First-principles data

[r²SCAN with semicore states] amorphous Ga-Zn oxide (Ga:Zn = 1:1), O atom (bonded to 2 Ga and 1 Zn at 1.83 to 2.04 Å), defect-free, quenched sample 7 (remark: such values missed their lab check; a learned potential made the glass): ¹⁷O C_Q = 4.47 MHz
[HSE06 on r²SCAN geometries] In-Zn-O in the amorphous phase (In:Zn at. ratio 1:5), O atom (of a hydroxyl; neighbours Zn at 1.97 Å (which has 4 O), Zn at 2.01 Å (4 O), Zn at 2.06 Å (4 O); H at 1.006 Å; 1.01 Å from the defect) at interstitial H (charge +1; as a hydroxyl; nearest metals Zn at 2.2 Å, Zn at 2.3 Å, Zn at 2.4 Å, Zn at 2.5 Å and Zn at 2.6 Å) (remark: such values missed their lab check; a learned potential made the glass): ¹⁷O C_Q = -3.17 MHz, EFG asymmetry parameter η = 0.56
[HSE06 on r²SCAN geometries] amorphous Ga2O3, O atom (bonded to 3 Ga; 3.93 Å from the defect) at an O vacancy (charge 0; the missing O was bonded to 2 Ga; nearest metals Ga at 1.4 Å, Ga at 1.6 Å, Ga at 2.7 Å, Ga at 3.6 Å and Ga at 3.6 Å) (remark: such values missed their lab check; a learned potential made the glass): ¹⁷O C_Q = 5.42 MHz
[LAK on r²SCAN geometries] a-InGaZnO (In:Ga:Zn = 3:1:1), O atom (bonded to 2 In and 1 Ga at 1.87 to 2.03 Å), defect-free, quenched sample 7 (remark: such values missed their lab check; a learned potential made the glass): ¹⁷O C_Q = 4.86 MHz
[LAK on r²SCAN geometries] amorphous In2O3, O atom (bonded to 4 In at 2.13 to 2.30 Å), defect-free, quenched sample 6 (remark: such values missed their lab check; a learned potential made the glass): ¹⁷O C_Q = 2.49 MHz
[r²SCAN with semicore states] In-Zn-O in the amorphous phase (In:Zn at. ratio 1:3), O atom (bonded to 2 In and 2 Zn at 1.97 to 2.25 Å), defect-free, quenched sample 7 (remark: such values missed their lab check; a learned potential made the glass): ¹⁷O C_Q = 1.58 MHz
[r2SCAN] In-Zn-O in the amorphous phase (In:Zn at. ratio 2:1), O atom (bonded to 4 In; 3.02 Å from the defect) at an O vacancy (charge +2; the missing O was bonded to 3 In and 1 Zn; nearest metals In at 2.3 Å, In at 2.3 Å, In at 2.6 Å, Zn at 2.7 Å and In at 3.3 Å) (remark: such values missed their lab check; a learned potential made the glass; includes a lasting rearrangement of the glass): ¹⁷O C_Q = 3.73 MHz, EFG asymmetry parameter η = 0.41
[r2SCAN] a-InGaZnO (In:Ga:Zn = 10:1:1), O atom (bonded to 3 In and 1 Zn; 3.51 Å from the defect) at interstitial H (charge -1; as a hydroxyl; nearest metals Ga at 2.7 Å, Zn at 2.7 Å, In at 2.8 Å, In at 3.0 Å and In at 3.2 Å) (remark: such values missed their lab check; a learned potential made the glass; it may ionize in a larger cell; metals trap two of the electrons, and in HSE06 such forms are almost never as stable as charge +1; includes a lasting rearrangement of the glass): ¹⁷O C_Q = -1.51 MHz, EFG asymmetry parameter η = 0.81